* ordered Hg₀.₆Zn₀.₄Te (#5), (100) facet, film thickness 15.0 Å: r²SCAN+D3(BJ) E_surf 0.5 J m-2
* GaIr₂Ca₃ (#167), Si atom occupying a Ga lattice site (SiGa), on 1 of 4 sublattice sites: PET-OMAD-S (machine-learned potential) substitution energy E_sub -0.7 eV
* CuPd₂Mg₆ (#164): PBEsol (remark: without LO-TO splitting) highest phonon wavenumber at q = 0 (without LO–TO splitting) 313 cm-1
* Ba2NiCu (R3m): PBEsol enthalpy of formation 0.0 eV per atom
* CsRbFeH4 (I-4m2): LDA (remark: doubtful: it includes the strain energy of another functional's geometry) E_mix (ref. Cs₂FeH₄ and Rb₂FeH₄, both I4/mmm) 6.107 meV per atom
* Al₃AgLa₃Ge₂ (#157), neutral Ge vacancy defect (VGe), 27-site supercell: rMS-RPBEl D(E) averaged from about 0.4 eV below to about 0.4 eV above EF 0.493 states/eV per atom
* InSbSnS (#160), (112̄0) facet, film thickness 7.1 Å: HISS+SOC ionisation energy 5.1 eV
* Be12Au (I4/mmm), neutral Be vacancy (site 2 of 3), 52-atom cell: r2SCAN average outward movement of the atoms coordinating the defect site -0.005 Å, maximum change in position of a host atom 0.239 Å
* BaMg2Ag2Ga2 (R-3m), (11-20) surface, 11.3 Å film: BLYP (remark: doubtful: it includes the strain energy of another functional's geometry) E_surf 0.5 J m-2
* TlHgKTe (#216): PET-MAD-S 1.6 (machine-learned potential) bulk modulus K 20 GPa
* CoPS (#14), (010) facet, film thickness 10.7 Å: LDA E_surf 1.9 J m-2
* Ag₂GeS₂Se (#36), (100) facet, film thickness 17.7 Å: N12 (remark: doubtful: it includes the strain energy of another functional's geometry) E_surf 0.1 J m-2